Computed values

With DFT (PBEsol), we obtain for LiBaP (space group P-6m2) (on the lattice of LiBaAs) (remark: without LO-TO splitting) a highest-frequency Γ mode without LO–TO splitting of 335 cm⁻¹.